First-principles data

With optB86b-vdW on r²SCAN geometries, we obtain for Co diffusion via vacancies in IrO2 [P4_2/mnm] (Ir-site substitutional–vacancy pair, vacancy also on the Ir site) (remark: not checked against measurements) a solute-vacancy binding energy (positive if they attract) of 0.00 eV.
Calculations on the band of the symmetric Si-Cl stretch of Cl bonded to Si (mixed with the Si-Si stretch of Si bonded to three Cl and Si; motion of the slab's own bonds; one mode per cell) at the reacting site after the step Si-H* + SiCl4 → Si-SiCl3* + HCl on Si(100)-(2×1), with one H on each dimer atom (1.2 nm² cell) with r²SCAN+rVV10 (remark: the product may have lower forms; less sure, as it couples to atoms that were held) yield a harmonic wavenumber of 393 cm-1 and a harmonic wavenumber with D in place of H of 393 cm-1.
Calculations on Ba on Hf's site next to Ta on Hf's site in monoclinic HfO2 [P21/c] (net spin 1 μB at charge 0 and 0 μB at charge -1, in a metastable form at charge -1) with DD-r²SCAN (remark: one charge is never the lowest (negative U); the host also self-traps holes; such values missed their lab check) yield a vertical emission energy if radiative (hole capture at charge -1) of 0.56 eV and a vertical photoionization energy (hole release from charge 0) of 3.58 eV.
With LAK on r²SCAN geometries, we obtain for a Ga atom (bonded to 5 O at 1.84 to 2.07 Å) in amorphous In-Ga oxide (In:Ga = 1:5) (defect-free, quenched sample 6) (remark: such values missed their lab check; a learned potential made the glass) a quadrupole coupling C_Q of ⁷¹Ga of -14.6 MHz.